{"compound": "BaO₈Cl₂", "space_group": "Fddd, #70", "system": "neutral V_O (2-fold site), 44 atoms per supercell", "method": "HSE12s", "calculated largest spacing between adjacent energy levels near the Fermi level [eV]": 7.744, "calculated energy separation between the highest filled and lowest empty states [eV]": 7.744}
{"compound": "SrLaAu₃", "space_group": "Cmcm, #63", "method": "HSE06", "calculated band gap [eV]": 0.0}
{"compound": "CaMgAu2", "space_group": "R-3m", "method": "PET-OMAD-S (machine-learned potential)", "average volume per atom [Å3/atom]": 21}
{"compound": "inverse Heusler Mn2CoGe", "space_group": "F-43m", "system": "In substituting for Ge, 1 in 8", "method": "GGA-PBEsol", "remark": "doubtful", "unit-cell edge length a [Å]": 5.682, "average distance from the dopant site to its 8 nearest neighbors [Å]": 2.562, "ΔV/V (per-atom volumes) [%]": 1.863}
{"compound": "Sc₆SiSe₅", "space_group": "C2/m, #12", "method": "LDA", "remark": "doubtful: it includes the strain energy of another functional's geometry", "formation energy per atom [eV per atom]": -1.7}
{"compound": "EuIn₄", "system": "(110) film, ~9 Å thick", "method": "r²SCAN", "electron work function [eV]": 3.7}
{"compound": "Ir₂Rh₉Pt", "space_group": "P4/mmm, #123", "method": "r2SCAN+rVV10", "density of states within about 0.4 eV of the Fermi energy [states/eV per atom]": 1.237}
{"compound": "Ag₂Cu₃", "space_group": "R3̄m, #166", "system": "(101̄1) slab, film 9.4 angstroms in thickness", "method": "r²SCAN", "electron work function [eV]": 4.3}
{"compound": "Cd₂Hg₄Se₃Te₃", "space_group": "Cm, #8", "system": "neutral V_Te (next to 1 Cd and 3 Hg), 36-atom supercell, referenced to the pure elements", "method": "PET-MAD-S 1.6 (machine-learned potential)", "formation energy E_f [eV]": 1.6}
{"compound": "CaBi", "space_group": "P4/mmm, #123", "system": "neutral V_Bi, 32 atoms per supercell", "method": "r²SCAN", "mean radial shift ⟨Δr⟩ of the defect's first neighbours (negative if inward) [Å]": -0.067, "largest atomic shift in the host crystal [Å]": 0.325}
{"compound": "Mg2SnSiP4", "space_group": "I-4", "method": "HSE06", "average volume per atom [Å3/atom]": 23}
{"compound": "KCN", "space_group": "Cc, #9", "system": "(010) slab, film 10.9 angstroms in thickness", "method": "HSE12", "ionization energy [eV]": 7.4}
{"compound": "double perovskite Sc₂MnNiO₆", "method": "HSE06", "remark": "not the ground state", "average volume per atom [Å3/atom]": 10}
{"compound": "Sr₄Mg₂In₆Al₇Cd", "space_group": "C2, #5", "system": "dopants close together", "method": "optB88-vdW", "remark": "doubtful: it includes the strain energy of another functional's geometry", "energy change ΔE on forming the pair from isolated defects [eV]": 0.053}
{"compound": "Ba₂Si", "space_group": "Pnma, #62", "system": "(010) slab, film 13.2 angstroms in thickness", "method": "r²SCAN", "ionization energy [eV]": 2.3}
{"compound": "AgTeSe₄", "space_group": "P2/c, #13", "method": "r²SCAN", "density of states within about 0.4 eV of the Fermi energy [states/eV per atom]": 0.416}
{"compound": "SnPt3Se8", "space_group": "P-3m1", "system": "Nb substituting for Pt (site 1 of 2), 1 in 9", "method": "MS-PBEl", "remark": "doubtful: it includes the strain energy of another functional's geometry", "substitution energy E_sub [eV]": -0.3}
{"compound": "Pu2Pd2In", "space_group": "P4/mbm", "system": "(101) surface, 6.9 Å film", "method": "PET-OMat-S (machine-learned potential)", "remark": "not the ground state", "surface energy σ [J/m^2]": 1.0}
{"compound": "SrAg₂GaS₄", "space_group": "I4̄2m, #121", "system": "(100) slab, film 16.8 angstroms in thickness", "method": "r²SCAN", "mean NN distance [Å]": 2.422, "separation of the film's two opposite outermost atomic planes [Å]": 16.26, "closest atom–atom distance [Å]": 2.256}
{"compound": "Ir₂Zn₂B", "space_group": "P4/mbm, #127", "method": "PET-OMat-S (machine-learned potential)", "softest optical mode frequency at q = 0 (negative if unstable) [cm-1]": 50.41}
{"compound": "VCoNi₂Si₅", "space_group": "Imm2, #44", "system": "(010) slab, film 3.8 angstroms in thickness", "method": "TM", "remark": "doubtful: it includes the strain energy of another functional's geometry", "surface energy σ [J/m^2]": 2.0}
{"compound": "Cu₂Al₃", "space_group": "P3̄m1, #164", "system": "(112̄0) slab, film 6.1 angstroms in thickness", "method": "HSE06", "calculated band gap [eV]": 0.0}
{"compound": "ordered Hf₀.₅Zr₀.₅W₂O₈", "space_group": "C2/m, #12", "method": "rev-vdW-DF2", "remark": "doubtful: the cell and its end members may not have kept one structure", "enthalpy of mixing ΔH_mix from the C2/m end members ZrW₂O₈ and HfW₂O₈ [meV/atom]": 0.086}
{"compound": "Sc₃Zn₂Ga", "space_group": "P3̄m1, #164", "system": "(112̄0) slab, film 9.3 angstroms in thickness", "method": "HSE06", "remark": "doubtful: it includes the strain energy of another functional's geometry", "surface energy σ [J/m^2]": 1.4}